Formula & Symmetry & Case & Functional & Remark & Result \\
\hline
Si22C22O33H66 supercell representing low-k OSG (SiCOH) with one terminal methyl per Si & - & one CO2 molecule, saddle point at a single cell's diffusion bottleneck, whose center is 0.97 Å from the closest atom of the guest-free glass, closest contact d(O–H) = 2.51 Å & r2SCAN+rVV10 & the glass is a bond-switching model; a lower path may be missing & largest harmonic wavenumber of the guest species with the host immobilized 2410 cm⁻¹; 2nd highest harmonic normal-mode frequency of the gas species with the glass network fixed 1350 cm⁻¹; 3rd largest harmonic wavenumber of the guest species with the host immobilized 640 cm⁻¹; harmonic vibrational frequency of the guest's 4th highest mode with the glass atoms frozen 630 cm⁻¹; harmonic vibrational frequency of the guest's 5th highest mode with the glass atoms frozen 120 cm⁻¹; harmonic vibrational frequency of the guest's 6th highest mode with the glass atoms frozen 100 cm⁻¹ \\
bare C54-phase TiSi2(001) & - & butanethiol adsorbed, A = 1.57 nm², P = 10 Pa & transition-state theory on rev-vdW-DF2//r2SCAN+rVV10 & not checked against measurements; the slab has a lower form & log10 θ_eq of the intact molecule at 250 °C, neglecting reactions -1.2 \\
chlorine-modified amorphous Al2O3 (bare starting surface, 7.2 substitutions/nm², each replacing one O with 2 Cl) & - & reaction O(surface) + Cl2(g) → 2 Cl(surface) + 1/2 O2(g), 1.11 nm² surface cell & r2SCAN+rVV10 & not checked against measurements; a rebuilt layer, which a real surface needn't reach; one patch of a glass that a learned potential made & mean differential reaction energy over the range from zero to this coverage -0.06 eV \\
amorphous InGaZnO4 of low density (4.75 g/cm³) & - & O atom (bonded to 2 In and 1 Zn; 3.38 Å from the defect) at an O vacancy holding one H (charge +1; as H on metal; the missing O was bonded to 2 Ga and 1 Zn; nearest metals Zn at 2.0 Å, Ga at 2.5 Å, Ga at 3.3 Å, In at 3.6 Å and In at 3.7 Å) & r2SCAN & such values missed their lab check; a learned potential made the glass; includes a lasting rearrangement of the glass & nuclear quadrupole coupling constant C_Q of ¹⁷O 5.17 MHz; EFG asymmetry parameter η 0.46 \\
α-quartz SiO2 & P3221 & C on the O site neighboring Mg on the Si site, charge 0, spin 1, about C1 symmetry, nucleus: O with 1 C at 1.35 Å, 1 Si at 1.69 Å and 1 Mg at 2.13 Å, 1.35 Å from the atom with the most spin & PBEsol on HSE06 geometries & the ground state is unsure & ¹⁷O A_iso -0.97 MHz; electron–nuclear dipolar coupling constant T for ¹⁷O (A∥ = A_iso + 2T) 8.32 MHz; nuclear quadrupole coupling constant of ¹⁷O -8.07 MHz; N↑ − N↓ in the atom's Voronoi cell 0.193 electrons \\
Ti(CH3CH(CH2)CH3)CpCl2 adsorbed on Al-terminated Al3Ti(110) & - & - & rev-vdW-DF2 & this method missed its lab check & E_form using solid Ti and CH4, HCl and H2 gases as references 3.85 eV \\
β-Si3N4 & - & C on the Si site neighboring the Si vacancy, charge 0, spin 1, about C1 symmetry, nucleus: Si with 4 N at 1.70 to 1.80 Å, 1.7 Å from the atom with the most spin & PBEsol on HSE06 geometries & the ground state is unsure; the isotropic part lacks core polarization & isotropic part of the ²⁹Si hyperfine tensor 11.2 MHz; anisotropic part b of the silicon-29 hyperfine interaction (where A∥ = a + 2b) -0.73 MHz \\
polar orthorhombic (Pca21) ZrO2 with Sr on 3.12% of the cation sites and compensating vacancies on 1.56% of the O sites & - & (111) film at +2% biaxial strain, one quasi-random Zr31SrO63 cell, single domain, axis 1 the long one and 3 along the polarization as counted from fluorite & r2SCAN & not checked against measurements & e33 -1.37 C/m2; e31 -2.60 C/m2; e32 -2.16 C/m2; e15 -0.50 C/m2; e24 0.63 C/m2 \\